First-principles data

r2SCAN predicts that α-phase Ga2O3 (space group R-3c) with 6.25% of the Ga atoms replaced by Mo (2.6×10²¹ cm⁻³) (periodic dopants in charge state q = 0, undoped lattice parameters from r2SCAN, w/o SOC) (remark: not checked against measurements) has a share of the conduction band edge on Mo of 1.1 % and a spin splitting of the conduction band edge (minority minus majority) of 0.050 eV.